tetragonal HfVN₂ (P4/mmm, tetragonal) | DFT (PBE) | magnetization M 0.3 μB/atom